Calculated properties

LuWF6 [Fm-3m] by mBEEF → formation energy per atom -2.9 eV/atom
LiSbF6 [Fm-3m] by SCAN+rVV10 → formation energy per atom -2.8 eV/atom
MgLi4P2 [Cmmm] by RPA@r2SCAN → formation energy per atom -0.4 eV/atom
Hf2VCr2N5 [R3m] by GGA-PBEsol (remark: doubtful) → formation energy per atom -1.2 eV/atom